Simulation summary

1. wurtzite-phase Al0.86Sc0.14N (0001) layer between two grounded Ta-terminated TaN (111) contacts, monodomain ordered-alloy ferroelectric (zigzag minority-cation chains) 8 cation layers thick, B1 TaN constrained to its in-plane lattice, abrupt interfaces: r2SCAN+rVV10 (remark: not checked against measurements) principal strain ε_min of the electrode constrained to the film lattice (negative if compressive) 2.0 %, principal strain ε_max of the electrode constrained to the film lattice (negative if compressive) 2.3 %